Compound & Symmetry & Case & Method & Result \\
\hline
MgBeTe2 & I-42d & temperature: 300 & r2SCAN+rVV10 & lattice thermal conductivity in its best direction at 300 K by the Boltzmann equation in r2SCAN 15.98 W/(m K); mean lattice thermal conductivity with one isotope of each element at 300 K by the Boltzmann equation in r2SCAN 17.39 W/(m K); share of the heat-carrying phonons' scattering that is by four-phonon collisions at 300 K by the Boltzmann equation in r2SCAN 13.4 %; free path beyond which half of the heat is carried at 300 K by the Boltzmann equation in r2SCAN 92.1 nm; lattice thermal conductivity along a at 300 K by the Boltzmann equation in r2SCAN 15.98 W/(m K); lattice thermal conductivity along b at 300 K by the Boltzmann equation in r2SCAN 15.98 W/(m K) \\
SrP$_{3}$ & C2/m, #12 & - & DFT (r2SCAN) & calculated band gap 0.00 eV \\
BSe & P6$_{3}$/mmc, #194 & carriers: holes, per-atom: 0.1 & DFT (r2SCAN) & superconducting temperature with 0.1 holes per atom in r2SCAN 2.3 K; superconducting temperature by anisotropic theory with 0.1 holes per atom in r2SCAN 3.3 K; electron-phonon coupling λ with 0.1 holes per atom in r2SCAN 0.44; logarithmic mean energy of the phonons that couple with 0.1 holes per atom in r2SCAN 37.2 meV \\
Sr$_{2}$IrO$_{4}$ & Pbam, #55 & - & DFT (r2SCAN) & formation energy -2.12 eV per atom \\
TaVO$_{5}$ & P4/n, #85 & - & r2SCAN+U & shear modulus 56 GPa; Young's modulus 125 GPa \\
ZnBeSiO$_{4}$ & R3, #146 & - & hybrid DFT (HSE06) & calculated least direct gap 6.14 eV \\
Cs$_{2}$Tl$_{2}$PtSn$_{2}$Te$_{9}$ & Fmmm, #69 & - & hybrid DFT (HSE06) & calculated least direct gap 0.91 eV; calculated band gap with spin-orbit coupling 0.52 eV \\
Ruddlesden-Popper Sr$_{3}$Hf$_{2}$O$_{7}$ & Cmc2$_{1}$, #36 & - & DFT (r2SCAN) & calculated band gap 4.79 eV \\